When YPtZnAl₂ in #107 is calculated with DFT-HSE06, the computed band gap is 0.00 eV. We ran DFT (LDA) on spinel ZnGa₂O₄ in #227 (remark: doubtful: it includes the strain energy of another functional's geometry) and found that its formation energy is -2.27 eV per atom. We ran HSE12 on Ti3Mo3RhCu in R3 and found that its computed band gap is 0.00 eV. We ran DFT-r2SCAN on Ca2MgNSb in P4/mmm (on the lattice of Ca2MgNBi) and found that its mean distance to the nearest neighbour is 2.518 Å and its mean distance from the Sb site to its 12 nearest neighbours is 3.362 Å. When ordered Na₀.₅Li₀.₅BeAs in #164 is calculated with WC, the mean electron effective mass is 0.38 electron masses. When CuVN₂ in #166 is calculated with TM, the computed band gap is 0.00 eV. We ran DFT-PBEsol on HfPt6Ga in P4/mmm and found that its formation energy is -0.79 eV per atom. We ran DFT-r2SCAN on δ-Pd₂Al₃ (remark: without LO-TO splitting) and found that its highest zone-center phonon frequency is 341 cm⁻¹. When MgIn₂SnN₄ in #121 (on the lattice of MgGa2SnN4) is calculated with N12, the computed smallest direct gap is 0.923 eV. We ran DFT (LDA) on BaMgAuGa₂ in #44 and found that its formation energy is -0.55 eV per atom. When 1T-HfS₂ (+1% uniaxial strain along [1-100]) is calculated with MACE-MPA-0+D3(BJ) (machine-learned potential), the volume is 21.7 Å³ per atom. We ran DFT-HSE06 on Mg₂YSi₂ in #123 and found that its volume is 20.1 Å³ per atom. We ran rSCAN on WIr₇ in #225 and found that its density of states within about 0.2 eV of the Fermi level is 0.675 states/eV per atom. When TaZr2TiN4 in Cmmm is calculated with DFT-PBEsol, the bulk modulus is 288 GPa. When Ca₂Y₄Pt₅Au in #139 is calculated with PET-MAD-S 1.6 (machine-learned potential), the bulk modulus is 73 GPa. We ran DFT-r2SCAN on ordered Y₂Hf₀.₅Zr₀.₅N₃ in #12 (-3.6% biaxial strain in the (001) plane, other dimensions held) and found that its density of states within about 0.4 eV of the Fermi level is 0.174 states/eV per atom, its energy relative to the unstrained cell is 58.82 meV/atom and its mean in-plane stress, positive in tension is -20.95 GPa. When SrAgSn in #194 is calculated with DFT-PBEsol, the volume is 26.6 Å³ per atom. We ran DFT-r2SCAN on BaCu₂GaS₄ in #121 (remark: doubtful) and found that its resistivity at 300 K is 144.7 μΩ cm. When Cd₃BeS₂Te₂ in #156 (at 6 GPa) is calculated with DFT-HSE06, the lowest optical phonon at the zone centre (negative if imaginary) is 11.38 cm⁻¹. When PNO in #9 (+3% biaxial strain in the (001) plane, other dimensions held) is calculated with DFT-PBEsol, the energy relative to the unstrained cell is 6.170 meV/atom and the mean in-plane stress, positive in tension is 2.680 GPa. When MgSiO₃ post-perovskite in #63 is calculated with DFT-PBEsol, the formation energy is -2.74 eV per atom. Experimentally, MgSiO3 (enstatite, Pbca) has a formation enthalpy of -1549 kJ/mol (298 K). When Cs₃InP₂ in #72 is calculated with DFT-PBEsol (remark: doubtful), the mean electronic relative permittivity is 7.265 and the long-wavelength refractive index (mean over directions) is 2.695. When NbSi₂C₃ in #156 is calculated with DFT-r2SCAN, the volume is 11.7 Å³ per atom. When HfGe₂ in #70 is calculated with GAM, the formation energy is -0.49 eV per atom.